Calculated properties

When ZrRuSi4C6 [No. 25] is calculated with PBEsol+DMFT, the largest lasting moment of a d shell in the paramagnet is 0.121 μB, the largest instantaneous moment of a d shell is 1.567 μB and the mass enhancement of the quasiparticles is 1.056.

When AlCo2Cu5 [C2/m] is calculated with PBEsol+DMFT, the largest lasting moment of a d shell in the paramagnet is 0.776 μB, the largest instantaneous moment of a d shell is 1.501 μB and the mass enhancement of the quasiparticles is 2.194.

We ran PBEsol+DMFT on NbS (niobium(II) sulfide) [No. 187] (-1% isotropic strain within the (10-10) plane) and found that its largest lasting moment of a d shell in the paramagnet is 0.105 μB, its largest instantaneous moment of a d shell is 1.716 μB and its mass enhancement of the quasiparticles is 1.113.

We ran PBEsol+DMFT on CoAgInSb [No. 31] (in the CoNiInSb lattice) and found that its largest lasting moment of a d shell in the paramagnet is 0.140 μB, its largest instantaneous moment of a d shell is 1.313 μB and its mass enhancement of the quasiparticles is 1.270.